Calculated properties

Within DD-r2SCANH with spin-orbit coupling, Zn4PS2Br (I-42m, #121) is found to have a calculated electronic band gap of 3.24 eV. Within HSE06 hybrid DFT, AgSbS (Pnma, #62) is found to have a calculated electronic band gap of 0.76 eV.